Calculated properties

HSE06-D3(BJ)//r²SCAN+rVV10 gives the etch step (*Si)GeF3 + HF(g) → *SiH + GeF4(g) (HF breaking the last Ge-Si back bond) on H/Si(111) at a coverage of one H on every top-layer Si atom (supercell cross-section 1.15 nm²) (remark: its k-points omit Γ, so the gap may be too wide) a calculated gap of the thin slab with its surface states (before the step) of 1.85 eV, a highest occupied level of the slab (before the step, relative to vacuum) of -6.23 eV, a lowest unoccupied level of the slab (before the step, relative to vacuum) of -4.38 eV, a calculated gap of the thin slab with its surface states (at the transition state) of 1.86 eV, a calculated gap of the thin slab with its surface states (after the step, with any gaseous product gone) of 1.85 eV and a highest occupied level of the slab (after the step, with any gaseous product gone, relative to vacuum) of -5.27 eV.

HSE06-D3(BJ)//r²SCAN+rVV10 gives the reaction O-H* + AlHMe2 → O-AlMe2* + H2 (first ligand exchange) on α-cristobalite SiO$_{2}$(101) with a single-silanol surface concentration of 4.9 × 10¹⁴ cm⁻² (slab area 1.63 nm² per cell) a calculated gap of the thin slab with its surface states (before the step) of 7.75 eV, a highest occupied level of the slab (before the step, relative to vacuum) of -9.19 eV, a lowest unoccupied level of the slab (before the step, relative to vacuum) of -1.44 eV, a calculated gap of the thin slab with its surface states (at the transition state) of 6.18 eV, a calculated gap of the thin slab with its surface states (after the step, with any gaseous product gone) of 5.61 eV and a highest occupied level of the slab (after the step, with any gaseous product gone, relative to vacuum) of -7.12 eV.